DFT results

We ran ωB97X-D3(BJ) on gaseous Rh(PF3)⁻ (singlet, anion of: (trifluorophosphine)rhodium) and found that its rhodium–phosphorus distance is 1.986 Å.